DFT results

## diamond cubic Si (space group Fd-3m), N on Si's site next to Sn on Si's site, charge -1, atom: Si with 1 N at 1.84 Å and 3 Si at 2.36 to 2.43 Å, 1.8 Å from the defect
HSE06 ΔSCF on r²SCAN geometries results
remark: such values missed their lab check; one k-point can split like atoms by about 0.3 eV; the frozen core may make Si's shifts 10 to 20% too large
Si 2p binding energy shift with respect to the pristine bulk: 0.66 eV

## nitrided SiO2 on Si(001), Si atom (bonded to 1 O at 1.68 Å and 3 Si at 2.32 to 2.36 Å; 1.2 Å into the Si from the interface) in a stack
PBEsol ΔSCF on HSE06 geometries results
remark: atoms' shifts narrowly missed their lab check; one small model of the interface; the frozen core made Si's shifts 12% too large in test molecules
ΔBE(Si 2p) vs. the mean in the Si interior: 0.70 eV
initial-state Si 2p core-level shift with respect to the average line position in the Si interior: 0.29 eV
final-state part of the Si 2p CLS (vs. Si interior mean): 0.41 eV

## SiO2 on 4H-SiC(1-100), Si atom (bonded to 3 O at 1.62 to 1.63 Å and 1 C at 1.87 Å; 0.5 Å into the amorphous SiO2 from the interface) in a stack
HSE06 ΔSCF results
remark: atoms' shifts narrowly missed their lab check; one small model of the interface; the frozen core made Si's shifts 12% too large in test molecules; includes this model's interface dipole
ΔBE(Si 2p) vs. the 4H-SiC interior mean: 1.62 eV